HSE06 gives yttrium replacing lanthanum (Y(La)) in orthorhombic LaGaO3 (12.5% Y) a calculated largest spacing between adjacent energy levels near the Fermi level of 5.460 eV and a calculated E_LUMO − E_HOMO of 5.460 eV. In experiments on undoped LaGaO3 (orthorhombic perovskite, Pnma), the band gap is 4.4 eV.
r2SCAN predicts that Sn5GeSi6C4 in Fmm2 has an average distance d_avg from Sn to the 4 nearest atoms of 2.418 Å.
PBEsol gives a neutral V-on-Nb antisite (next to 12 Nb, 1 Pt and 1 V) in Nb6VPt in I4/mmm (32-atom cell) a density of states N(E) averaged over approximately EF ± 0.4 eV of 0.941 states/eV per atom.
PBEsol gives a neutral arsenic-site vacancy (V(As)) in H2MnAsO5 in C2/c (36-atom cell, from the pure elements) (remark: not the ground state) an E_f of 6.79 eV.
MVS gives ordered ZrS1.5Te0.5 in C2/m a calculated largest spacing between adjacent energy levels near the Fermi level of 0.326 eV and a calculated E_LUMO − E_HOMO of 0.326 eV.
MACE-MPA-0 (machine-learned potential) gives yttrium replacing strontium (Y(Sr)) (16-fold site) in Sr5Ga9 in R-3m (1 in 10) a ΔE_sub of -0.14 eV.
r2SCAN predicts that lithium replacing zinc (Li(Zn)) in Ru2ZnAl3 in P4/mmm (1 in 4) (remark: doubtful) has a density of states N(E) averaged over approximately EF ± 0.4 eV of 0.309 states/eV per atom.
r2SCAN gives Y8IrZn2 in C2/m a density of states N(E) averaged over approximately EF ± 0.4 eV of 0.773 states/eV per atom.
evGW0@r2SCAN gives Ag2Al2SSe3 in C2 a calculated energy gap of 2.77 eV.
HSE06 gives the (110) surface of Ni2AgAl3 in P4/mmm (6.1 Å film) (remark: doubtful) a work function φ of 4.66 eV.
r2SCAN gives antimony replacing calcium (Sb(Ca)) in LiCa4B3N6 in Im-3m (12.5% Sb) (remark: doubtful) a calculated largest spacing between adjacent energy levels near the Fermi level of 2.121 eV.
LDA+SOC predicts that CdI2-type SnSe2 has a calculated energy gap of 0.42 eV. Experiment gives it a band gap of 1.0 eV (n-type).